Computed values

compound  system  theory  remark  result
gaseous AsFBr  name: bromofluoroarsenic  binary-encounter-Bethe (BEB) theory on G0W0 levels//ωB97X-D3(BJ)  this method missed its lab check  σ_max (total electron-impact ionization) 8.85 Å²
gaseous NiF(dmap)  name: (1-dimethylamino-2-propoxo)fluoronickel  binary-encounter-Bethe (BEB) theory on G0W0 levels//ωB97X-D3(BJ)  not checked against measurements  σ_max (total electron-impact ionization) 21.7 Å²; energy of the electron-impact ionisation cross-section maximum 92 eV
gaseous MoCpH(CO)3  name: tricarbonyl(cyclopentadienyl)hydridomolybdenum  binary-encounter-Bethe (BEB) theory on G0W0 levels//ωB97X-D3(BJ)  not checked against measurements  σ_max (total electron-impact ionization) 26.9 Å²; energy of the electron-impact ionisation cross-section maximum 78 eV
gaseous InCl2(OPh)  name: dichloro(phenoxo)indium  binary-encounter-Bethe (BEB) theory on G0W0 levels//ωB97X-D3(BJ)  this method missed its lab check  σ_max (total electron-impact ionization) 25.8 Å²